1. BaLaH3O (P4/nmm, no. 129): r2SCAN+rVV10 ΔEf -1.50 eV atom⁻¹
2. CrHf2N4 (Fd-3m, no. 227): r²SCAN ΔEf -1.20 eV atom⁻¹
3. CsCdSb (P4/nmm, no. 129): r2SCAN+rVV10 ΔEf -0.54 eV atom⁻¹
4. Pt2BiSb (P-6m2, no. 187): rev-vdW-DF2 ΔEf -0.29 eV atom⁻¹